DFT results

MgV2O6 (space group C2/m), -2.4% uniaxial strain along [100] | DFT-r2SCAN | mean long-wavelength refractive index 1.990
Cd₄SnSiO₈ (space group #216) | DFT-PBEsol | polycrystalline Poisson's ratio ν (Hill average) 0.382 | polycrystalline P-wave velocity 5.450 km s⁻¹ | transverse elastic wave velocity in the polycrystal 2.386 km s⁻¹ | Debye temperature derived from elastic moduli 343.3 K
YScIn₂N₄ (yttrium scandium indium nitride) (space group #123), +2.4% biaxial strain in the (001) plane | DFT-r2SCAN (remark: without LO-TO splitting) | highest Γ-point phonon frequency 530 1/cm
SrCa₂S₃ (strontium calcium sulfide) (space group #164), on the lattice of SrCa2Se3 | DFT-r2SCAN | calculated bandgap 3.03 eV
Al₂CS (space group #115) | PET-OMAD-S (machine-learned potential) | bulk elastic modulus 113 GPa
NaLiTe (sodium lithium telluride) (space group #62) | DFT-HSE06 | calculated lowest direct bandgap 3.160 eV
thortveitite-type scandium digermanate | rigid-ion Morse (force field) | cell volume per atom 12.6 Å³ per atom
InAlPAs (space group Pmm2), -2.4% biaxial strain in the (010) plane | DFT-PBEsol | cell volume per atom 23.3 Å³ per atom
MAX-phase V₂GaC | BLYP (remark: doubtful: it includes the strain energy of another functional's geometry) | enthalpy of formation -0.50 eV atom⁻¹
PtNiS₄ (platinum nickel sulfide) (space group #10) | PBEsol+DMFT | calculated bandgap 0.00 eV
ordered Mg₀.₅Zn₀.₅S (space group #160) | DFT (LDA) | cell volume per atom 20.1 Å³ per atom
Z-phase TaCrN (space group P4/nmm), +1% biaxial strain in the (100) plane | DFT-r2SCAN (remark: without LO-TO splitting) | highest Γ-point phonon frequency 580 1/cm